Formula; Space group; Case; Theory; Conduction band minimum below the vacuum level [eV]
TiAg2BaS4(010) slab; I222; 10.5 Å film; rev-vdW-DF2; 4.82